Calculated properties

According to SOGGA, a (0001) film of Pd3Ni (about 9 Å thick, with Co for the outermost Pd) has a work function Φ of 4.87 eV. According to r²SCAN+SOC, V3W3N4(110) surface (P4mm) (4.1 Å film) (remark: doubtful: it includes the strain energy of another functional's geometry) has a γ_surf of 1.61 J/m^2.